With vdW-DF-cx, we obtain for the (0 1 0) facet of titanium indium nitride (Ti3InN) (C2/m) (8.3 Å thick film) a near-Fermi-level density of states (DOS, window half-width ≈ 0.2 eV) of 0.964 states/eV per atom.

With optB88-vdW, we obtain for the (100) surface of Mg4PtCu (I422) (6.4 Å film) (remark: doubtful) a near-Fermi-level density of states (DOS, window half-width ≈ 0.2 eV) of 0.369 states/eV per atom.

With HSEsol, we obtain for a (101) thin film of Co-Pt-Ni-Al compound Co2PtNi2Al5 (approximately 8 Å thick, indexed in the ordered unit cell, with Si on the outermost Al sites) a near-Fermi-level density of states (DOS, window half-width ≈ 0.2 eV) of 0.319 states/eV per atom, a spin polarization near the Fermi level of -7.99 % and a max. atomic spin moment m_s of 1.684 μ_B.

With r²SCAN, we obtain for a (11-20) thin film of Ru-Co-Pt-Al compound RuCo2PtAl4 (~8 Å thick ({110} of the parent cubic lattice), outermost Al replaced by Ge) a near-Fermi-level density of states (DOS, window half-width ≈ 0.2 eV) of 0.512 states/eV per atom.

With PBEsol, we obtain for the (1 0 1) facet of hafnium copper germanide (HfCuGe2) (P4/nmm) (10.4 Å thick film) a near-Fermi-level density of states (DOS, window half-width ≈ 0.2 eV) of 0.542 states/eV per atom.

With r2SCAN+SOC, we obtain for the (0 0 1) facet of Mo-Ir compound MoIr2 (I4_1/amd) (5.8 Å thick film) a near-Fermi-level density of states (DOS, window half-width ≈ 0.2 eV) of 1.226 states/eV per atom.

With PBEsol, we obtain for the (1 1 0) facet of cadmium tin telluride (CdSn3Te4) (P4/mmm) (15.5 Å thick film) (remark: doubtful) a near-Fermi-level density of states (DOS, window half-width ≈ 0.2 eV) of 0.186 states/eV per atom.

Calculations on the (1 0 0) facet of Co-Ga compound Co3Ga (I4/mmm) (5.4 Å thick film) with HSE06 yield a near-Fermi-level density of states (DOS, window half-width ≈ 0.2 eV) of 0.264 states/eV per atom, a spin polarization near the Fermi level of -5.95 % and a max. atomic spin moment m_s of 2.003 μ_B.

Calculations on a (0001) film of Mg4IrCu2 (about 14 Å thick (on the ordered crystal's own axes), with Cd for the outermost Mg) with vdW-DF-cx yield a near-Fermi-level density of states (DOS, window half-width ≈ 0.2 eV) of 0.542 states/eV per atom.

Calculations on the Sc-Rh-Pd compound Sc5RhPd4 (P4/mmm) with HSE06 (remark: doubtful: the k-mesh, or the interpolation on it, may be too coarse) yield a near-Fermi-level density of states (DOS, window half-width ≈ 0.2 eV) of 0.451 states/eV per atom.

Calculations on the (1 0 0) facet of Nb-Fe compound Nb5Fe (Cmmm) (6.8 Å thick film) with PBEsol yield a near-Fermi-level density of states (DOS, window half-width ≈ 0.2 eV) of 1.195 states/eV per atom, a spin polarization near the Fermi level of -6.19 % and a max. atomic spin moment m_s of 1.701 μ_B.

With r²SCAN, we obtain for U2SbN2 (P-3m1) a near-Fermi-level density of states (DOS, window half-width ≈ 0.2 eV) of 0.743 states/eV per atom, a spin polarization near the Fermi level of 75.98 % and a max. atomic spin moment m_s of 1.401 μ_B.

With PBEsol, we obtain for a (100) film of MnAl3 (about 9 Å thick, with Zn for the outermost Al) a near-Fermi-level density of states (DOS, window half-width ≈ 0.2 eV) of 0.518 states/eV per atom, a spin polarization near the Fermi level of -14.94 % and a max. atomic spin moment m_s of 3.168 μ_B.

Calculations on the (11-20) surface of Zr4InC2S (P-6m2) (6.7 Å film) with PBEsol yield a near-Fermi-level density of states (DOS, window half-width ≈ 0.2 eV) of 0.578 states/eV per atom.

Calculations on a freestanding sheet of Hf3TaS2Se6 (P2/m) (layer count 1) with BEEF-vdW (remark: doubtful) yield a near-Fermi-level density of states (DOS, window half-width ≈ 0.2 eV) of 0.386 states/eV per atom.

Calculations on the (1 0 0) facet of Ga-Sn-Bi compound Ga2Sn2Bi (P4/mbm) (8.6 Å thick film) with HSE12s yield a near-Fermi-level density of states (DOS, window half-width ≈ 0.2 eV) of 0.391 states/eV per atom.

With HISS, we obtain for the (0 0 1) facet of yttrium gallium telluride (Y2GaTe) (Cmcm) (6.2 Å thick film) a near-Fermi-level density of states (DOS, window half-width ≈ 0.2 eV) of 0.952 states/eV per atom.

Calculations on iron cobalt silicide (Fe4CoSi) (P4/mmm) with N12 yield a near-Fermi-level density of states (DOS, window half-width ≈ 0.2 eV) of 0.745 states/eV per atom, a spin polarization near the Fermi level of -42.64 % and a max. atomic spin moment m_s of 2.629 μ_B.

With HSE06, we obtain for cobalt gallium germanide (CoGaGe) (F-43m) a near-Fermi-level density of states (DOS, window half-width ≈ 0.2 eV) of 0.442 states/eV per atom and an average v_F of 8.661 10⁵ m/s.

With vdW-DF3-opt2, we obtain for GaAl4N2As3 (R3m) a near-Fermi-level density of states (DOS, window half-width ≈ 0.2 eV) of 0.072 states/eV per atom.

Calculations on the (0 0 1) facet of Ni-Cu compound Ni2Cu (C2/c) (6.1 Å thick film) with PBEsol yield a near-Fermi-level density of states (DOS, window half-width ≈ 0.2 eV) of 1.706 states/eV per atom, a spin polarization near the Fermi level of -77.67 % and a max. atomic spin moment m_s of 0.590 μ_B.

Calculations on the (111) surface of Sc6Si2C (Fm-3m) (20.0 Å film) with PBEsol yield a near-Fermi-level density of states (DOS, window half-width ≈ 0.2 eV) of 1.046 states/eV per atom.

With r²SCAN, we obtain for the (1 0 0) facet of Ta-Pd compound Ta3Pd (Cmmm) (10.3 Å thick film) a near-Fermi-level density of states (DOS, window half-width ≈ 0.2 eV) of 0.951 states/eV per atom.

With PBEsol, we obtain for the (11-20) surface of Sc4IrCu2In (R-3m) (9.3 Å film) a near-Fermi-level density of states (DOS, window half-width ≈ 0.2 eV) of 0.792 states/eV per atom.

With r²SCAN, we obtain for YPt2Ge2 (P4/nmm) a near-Fermi-level density of states (DOS, window half-width ≈ 0.2 eV) of 0.492 states/eV per atom.

Calculations on the (11-20) surface of Ti4SnC2P (P-6m2) (6.3 Å film) with r²SCAN yield a near-Fermi-level density of states (DOS, window half-width ≈ 0.2 eV) of 0.652 states/eV per atom.

Calculations on Zr2CSi (Pmn2_1) with r²SCAN yield a near-Fermi-level density of states (DOS, window half-width ≈ 0.2 eV) of 0.318 states/eV per atom.

Calculations on the (11-20) surface of Zr3Ta2AlC2 (P3m1) (4.7 Å film) with HISS yield a near-Fermi-level density of states (DOS, window half-width ≈ 0.2 eV) of 0.508 states/eV per atom.

With BEEF-vdW, we obtain for the (010) surface of Ba3In2Ge2 (Immm) (10.1 Å film) a near-Fermi-level density of states (DOS, window half-width ≈ 0.2 eV) of 0.691 states/eV per atom.

With r²SCAN, we obtain for the (110) surface of W2IrPt (P4/mmm) (7.7 Å film) a near-Fermi-level density of states (DOS, window half-width ≈ 0.2 eV) of 0.708 states/eV per atom.

Calculations on the (0 1 0) facet of Ti-W compound TiW (Cmme) (6.8 Å thick film) with PBEsol yield a near-Fermi-level density of states (DOS, window half-width ≈ 0.2 eV) of 1.564 states/eV per atom.

With MS0, we obtain for the (10-10) facet of Mg-Y-Au compound Mg3Y2Au4 (P-3m1) (12.3 Å thick film) (remark: doubtful: the cell's symmetry or starting geometry may have kept it from a lower structure) a near-Fermi-level density of states (DOS, window half-width ≈ 0.2 eV) of 0.537 states/eV per atom.